compound; space group; functional; remark; energy of mixing from Pd2Ge and Pd2Si in the P-62m structure [meV/atom]
Pd₆SiGe₂; P6̄, no. 174; DFT (r2SCAN); doubtful: it includes the strain energy of another functional's geometry; 4.589